Computed values

Q: What does r2SCAN+rVV10 with HSE06 band edges give for a Si dopant on an As site (Si_As) in SrBa2As4 in Fdd2, #43 (16b site (0.08, 0, 0.01), under growth conditions most favorable to the defect)?
A: The formation energy for E_F in the middle of the band gap is 1.63 eV.

Q: What does HSE06 give for the (10-12) facet of ScAgS2 in P-3m1, #164 (S termination above AgSc, from the bulk band edges)?
A: The conduction band minimum below the vacuum level is 4.16 eV.

Task: estimate the r2SCAN with HSE06 band edges result for a Ca antisite on the Al site (Ca_Al) in monocalcium aluminate (CaAl2O4) in P21/m, #11 (2e site (0.35, 0.25, 0.87)) (remark: further charges may be stable).
Answer: free-to-bound emission linewidth at 300 K (electron capture in charge state 0) 0.78 eV

Task: estimate the r²SCAN result for the (1 1 0) facet of SnCo3B in Pm-3m, #221 (2 Co termination above CoSnB and, on the other side, CoSnB termination above 2 Co).
Answer: mean surface energy γ 2.09 J/m2 and average isotropic surface stress (positive = tensile) 2.4 N/m